First-principles data

Within PBE, BaMnZn2 (space group P4/mmm) (spins ferromagnetic) is found to have a density of states within about 0.4 eV of the Fermi energy of 0.673 states/eV per atom, a spin polarization ratio near the Fermi energy of -20.33 %, a largest on-site spin moment of 3.558 μ_B, a Voigt–Reuss–Hill shear modulus of 17.57 GPa, a Young's modulus (Voigt–Reuss–Hill average) of 46.57 GPa and an elastic tensor component C11 of 44.35 GPa.
ordered In0.5Al0.5N (space group P3m1) (under uniaxial strain of -1.5% in the [0001] direction) was studied in PBE, where its mean atomic volume equals 13.2 Å³/atom.
Within PBE, Ga8P3As2Sb3 (space group P3m1) is found to have a mean atomic volume of 24.9 Å³/atom.
Within MACE-MPA-0 (machine-learned potential), LiAgSe (space group F-43m) (in the LiAgS lattice) is found to have a polycrystalline longitudinal elastic wave velocity v_l of 4.028 km s⁻¹, a polycrystalline transverse sound velocity of 1.489 km s⁻¹ and a Debye temperature derived from elastic moduli of 190.8 K.
Within PBE, DyTbNi2Sb2 (space group P6_3/mmc) is found to have an a of 4.315 Å and a cell length c of 15.71 Å.
ordered InSe0.75S0.25 (space group Pm-3m) (under uniaxial strain of +3% in the [111] direction) was studied in LDA (remark: doubtful), where its strain energy equals 2.069 meV/atom.
Within HSE06@PBE, ordered Sn0.25Ge0.75Se0.75Te0.25 (space group Pm) (under uniaxial strain of -0.75% in the [010] direction) is found to have a calculated band gap of 0.90 eV.
A sheet of MgPbO2 (-1.5% biaxial strain in its plane) was studied in PET-OMAD-S (machine-learned potential), where its strain energy equals 5.154 meV/atom and its average in-plane stress (tensile positive) equals -1.454 N/m.
B1 ScN (-2.25% (001) biaxial strain, out-of-plane dimension fixed) was studied in PBE, where its mean distance to the closest neighbouring atom equals 2.202 Å, its shortest N nearest-neighbour distance equals 2.202 Å and its longest N bond length in the first coordination shell equals 2.253 Å.
Within HSE06, a 2D form of SnBi2Te4 is found to have a calculated E_g^dir of 1.249 eV.
Within LDA, CoAl3 (space group P4/mmm) ((001)-plane biaxial strain: +1.6%) is found to have a lowest zone-center optical phonon frequency (negative if imaginary) of 98.89 cm-1.
Within LDA, HfSc3 (space group P-6m2) is found to have an incompressibility of 75 GPa.